Computed values

Q: What does PBEsol + non-self-consistent spin-orbit coupling on rescaled r2SCAN geometries give for a freestanding 0.21-nm-thick (11-20)-oriented thin film of Al3Ir in P6_3/mmc, no. 194 (1 monolayer, 300 K, transport along [0001]) (remark: not checked against measurements; partly reconstructed from the ideal cut)?
A: The ballistic conductance per width is 2.14 G₀/nm, the ballistic conductance per cross-sectional area is 0.778 ×10¹⁵ S/m², the ratio to the bulk's ballistic conductance per area is 2.06 and the ratio to the bulk's conductivity (at the same constant relaxation time) is 1.67.

Q: What does PBEsol on rescaled r2SCAN geometries give for a freestanding 2.9-nm-thick (100)-oriented thin film of AuAl2 in Fm-3m, no. 225 (19 atomic layers thick, Al-terminated top and bottom, current in the [011] direction at 300 K) (remark: not checked against measurements)?
A: The ballistic conductance per width is 27.8 G₀/nm, the ballistic conductance per cross-sectional area is 0.744 ×10¹⁵ S/m², the ratio to the bulk's ballistic conductance per area is 1.04 and the ratio to the bulk's conductivity (at the same constant relaxation time) is 0.867.

Q: What does RPBE on rescaled r2SCAN geometries give for a freestanding 1.44-nm-thick (110)-oriented thin film of RuSi in Pm-3m, no. 221 (at 300 K, for charge transport in the [001] direction in a slab of 7 atomic planes) (remark: not checked against measurements)?
A: The ballistic conductance per width (Fermi level shifted by -0.2 eV) is 13.7 G₀/nm, the ballistic conductance per width (Fermi level shifted by -0.1 eV) is 13.2 G₀/nm, the ballistic conductance per width (Fermi level shifted by +0.1 eV) is 12.6 G₀/nm and the ballistic conductance per width (Fermi level shifted by +0.2 eV) is 12.1 G₀/nm.

Task: estimate the PBEsol on rescaled r2SCAN geometries result for a freestanding 1.82-nm-thick (110)-oriented thin film of TiSi2 in Cmcm, no. 63 (32-layer slab, Si-terminated on both sides, outermost Si–Si interlayer spacing 0.40 Å before relaxation, transport along [1-10] at 300 K) (remark: not checked against measurements).
Answer: ballistic conductance per width 4.65 G₀/nm, ballistic conductance per cross-sectional area 0.199 ×10¹⁵ S/m², ratio to the bulk's ballistic conductance per area 0.791 and ratio to the bulk's conductivity (at the same constant relaxation time) 0.510

Q: What does RPBE on rescaled r2SCAN geometries give for a freestanding 2.99-nm-thick (0001)-oriented thin film of Cu2Al3 in P-3m1, no. 164 (atomic layers: 30, termination: Al on Cu (both faces), unrelaxed first interlayer spacing: 0.95 Å, temperature: 300 K, current direction: [11-20]) (remark: not checked against measurements; run without spin, though it may be magnetic)?
A: The ballistic conductance per width is 24.1 G₀/nm, the ballistic conductance per cross-sectional area is 0.611 ×10¹⁵ S/m², the ratio to the bulk's ballistic conductance per area is 1.01 and the ratio to the bulk's conductivity (at the same constant relaxation time) is 0.813.

Task: estimate the PBEsol + non-self-consistent spin-orbit coupling on rescaled r2SCAN geometries result for a freestanding 1.13-nm-thick (10-11)-oriented thin film of TaSi2 in P6_222, no. 180 (29-layer slab, Si-terminated on both sides, outermost Si–Si interlayer spacing 0.67 Å before relaxation, transport along [11-2-3] at 300 K) (remark: not checked against measurements).
Answer: ballistic conductance per width (Fermi level shifted by -0.2 eV) 3.72 G₀/nm, ballistic conductance per width (Fermi level shifted by -0.1 eV) 3.68 G₀/nm, ballistic conductance per width (Fermi level shifted by +0.1 eV) 3.00 G₀/nm and ballistic conductance per width (Fermi level shifted by +0.2 eV) 2.68 G₀/nm

Task: estimate the PBEsol on rescaled r2SCAN geometries result for a freestanding 2.96-nm-thick (101)-oriented thin film of Pt2Si in I4/mmm, no. 139 (atomic layers: 27, termination: Pt on Si (both faces), unrelaxed first interlayer spacing: 0.82 Å, temperature: 300 K, current direction: [010]) (remark: not checked against measurements).
Answer: ballistic conductance per width 15.3 G₀/nm, ballistic conductance per cross-sectional area 0.401 ×10¹⁵ S/m², ratio to the bulk's ballistic conductance per area 0.802 and ratio to the bulk's conductivity (at the same constant relaxation time) 0.636